We ran DFT-r2SCAN on Cs4Hf3O7(O2) in No. 2 and found that its bulk modulus is 43 GPa.
When the (10-1) surface of NOF3 in Cc is calculated with r²SCAN+rVV10, the surface energy is 0.1 J/m².
We ran r²SCAN+rVV10 on beta-selenious anhydride in No. 26 and found that its highest vibration at Γ, without the longitudinal shift is 927 cm⁻¹, its strongest Raman line between 700 and 1400 cm⁻¹ is 885 cm⁻¹, its scattering efficiency of the strongest Raman line between 700 and 1400 cm⁻¹ is 529.2 10⁻⁹ per cm and steradian, its share of the strongest Raman line between 700 and 1400 cm⁻¹ in the spectrum's area is 20 % and its scattering efficiency of all the Raman lines between 700 and 1400 cm⁻¹, longitudinal ones aside is 701.6 10⁻⁹ per cm and steradian.
When CuTeCl5 in No. 5 is calculated with HSE06+D3, the net magnetic moment is 0.0 μB per atom.
We ran DFT-r2SCAN on the palladium hydride Pd4H3 in No. 65 and found that its net magnetic moment is 0.0 μB per atom.
When hcp Ru in P63/mmc is calculated with DFT-r2SCAN, the spread of the superconducting gap over the Fermi surface in r2SCAN, with any correction for spin-orbit coupling is 44 %, the London penetration depth without defects in r2SCAN, with any correction for spin-orbit coupling is 27 nm, the coherence length without defects in r2SCAN, with any correction for spin-orbit coupling is 490 nm, the product of λ and the phonons' mean square energy in r2SCAN, with any correction for spin-orbit coupling is 288 meV² and the logarithmic mean energy of the phonons that couple is 23.7 meV.
We ran DFT-HSE06 on the cadmium gold tin sulfide CdAu2SnS4 in No. 12 and found that its calculated band gap is 0.9 eV.
When KNaGa2BiSb7 in No. 31 (temperature: 600, bands: hse06, carriers: electrons, doping: 19) is calculated with AMSET without the carriers' screening of phonons (r²SCAN's bands fitted to HSE06's, with spin-orbit coupling), the rate at which polar phonons scatter electrons in the pure crystal at 600 K is 59.9 per ps and the Seebeck coefficient with 10¹⁹ electrons per cm³ at 600 K by AMSET is -261 μV/K.
When CaCrP2O7 in No. 14 is calculated with PBEsol+U (remark: without LO-TO splitting), the highest zone-center phonon frequency is 1237 cm⁻¹.
When Mg6ZnBe5Si6O24 in No. 1 is calculated with r²SCAN, at 300 K with vibrations, the volume at 300 K with vibrations by r2SCAN is 10.84 Å³ per atom.
When InGeSiP in No. 160 is calculated with r²SCAN+rVV10, the density is 4.42 g/cm³ and the cohesive energy is 3.91 eV/atom.
We ran DFT-r2SCAN on MnPtAl intermetallic in No. 194 and found that its volume is 15 Å³ per atom.
When the titanium cobalt copper antimonide Ti3Co2Cu2Sb4 in No. 115 is calculated with DFT-HSE06, the calculated band gap is 0.5 eV.
When AlGeO3 in C2/m is calculated with r²SCAN0, the net magnetic moment is 0.0 μB per atom.
When Ag2BeSiS4 in No. 121 (temperature: 300) is calculated with Boltzmann equation in PET-MAD, on a structure that the potential relaxed and DFT didn't, the share of the lattice thermal conductivity that is tunnelling between modes at 300 K by the Boltzmann equation in a learned potential is 10.93 %, the share of the heat-carrying phonons' scattering that is by four-phonon collisions at 300 K by the Boltzmann equation in a learned potential is 29.9 %, the free path beyond which half of the heat is carried at 300 K by the Boltzmann equation in a learned potential is 9.3 nm, the lattice thermal conductivity along a at 300 K by the Boltzmann equation in a learned potential is 3.06 W/(m K), the lattice thermal conductivity along b at 300 K by the Boltzmann equation in a learned potential is 3.06 W/(m K) and the lattice thermal conductivity along c at 300 K by the Boltzmann equation in a learned potential is 1.17 W/(m K).
When the silver magnesium cadmium iodide Ag2Mg5Cd3I18 in No. 1 is calculated with r²SCAN+rVV10, the net magnetic moment is 0.0 μB per atom.